Simulation summary

[r2SCAN+rVV10] fluorinated monoclinic HfO2(-111) surface (18.3 F/nm²), surface F atom (bonded to Hf, and to Al of the adsorbate; 0.4 Å below the adsorbate-free surface's top heavy atom) beside reacted AlMe3 (split into CH3Al (on F) and C2H6 (with no bond to the surface)), θ = 0.76 nm⁻² (remark: the surface is metastable, as it has a lower form; other products may be lower): F–Hf bond length = 2.23 Å, interatomic distance of the F-Al bond (substrate to adsorbate) = 1.72 Å